When hexagonal Hf3PdCoAuAl3 (P-6) is calculated with BEEF-vdW, the D(E) averaged from about 0.2 eV below to about 0.2 eV above EF is 0.423 states/eV per atom.
When monoclinic CdAlInS2Te2 (C2) is calculated with DFT-r2SCAN, the average nearest-neighbor distance at the 4-coordinate In site is 2.651 angstrom.
We ran DFT-PBEsol on orthorhombic FePtNi4 (Cmmm) (+3% (100) biaxial strain) and found that its magnetization M is 1.0 μ_B/atom.
When Ga7AlAs2Sb6 (Pm) (+2.4% biaxial strain in the (001) plane) is calculated with DFT-r2SCAN, the atomic volume is 28 Å3/atom.